Calculated properties

Compound, System, Method, Remark, Result
interstitial-type O defect near the boundary of non-crystalline SiO2 on non-crystalline InGaZnO4, "3.0 Å into the amorphous InGaZnO4 from interface 2, bonded to 1 In + 1 O at charge +1, bonded to 3 In at charge -2", hybrid DFT (HSE06), one site in one model; includes a wider rearrangement of the stack; this method missed its lab check; includes rebonding, optical (vertical) transition level ε_opt(+1→0) with respect to the valence band maximum of amorphous InGaZnO4 3.39 eV; relaxation energy after the vertical transition from charge +1 to 0 1.92 eV; optical (vertical) transition level ε_opt(0→+1) with respect to the valence band maximum of amorphous InGaZnO4 0.10 eV; relaxation energy after the vertical transition from charge 0 to +1 1.36 eV; mass-weighted distortion ΔQ (+1/0) 10.1 amu^½ Å
near-interface oxygen vacancy in a-Al2O3/a-InGaZnO4, "1.2 Å into the amorphous Al2O3 from interface 1, at a site bonded to 2 Al + 1 Ga", hybrid DFT (HSE06), one site in one model; a metastable level; includes a wider rearrangement of the stack; not converged with the cell's size; this method missed its lab check; includes rebonding, optical (vertical) transition level ε_opt(0→+1) with respect to the valence band maximum of amorphous InGaZnO4 0.68 eV; relaxation energy after the vertical transition from charge 0 to +1 1.69 eV; mass-weighted distortion ΔQ (+1/0) 4.3 amu^½ Å